Computed values

Compound & Space group & System & Theory & Isomer shift against Ru metal (Ru) [mm/s] & Quadrupole coupling (Ru) [mm/s] & Field gradient Vzz (Ru) [×10²¹ V/m²] & Field gradient's asymmetry (Ru) \\
\hline
V$_{6}$CrRu & Pm-3 & Ru-99 Moessbauer spectrometry & DFT-r2SCAN & 0.36 & 0.05 & 0.60 & 0.49 \\
SrRuO$_{3}$ & C222$_{1}$ & Ru-99 Moessbauer spectrometry & DFT-r2SCAN & -0.27 & 0.47 & 6.09 & 0.37 \\
Ru$_{4}$InSb$_{12}$ & Im-3 & Ru-99 Moessbauer spectrometry & DFT-r2SCAN & -0.50 & 0.41 & 5.24 & 0.00 \\
HoRuB$_{4}$ & Pbam & Ru-99 Moessbauer spectrometry & DFT-r2SCAN & -0.23 & 0.40 & 5.22 & 0.47 \\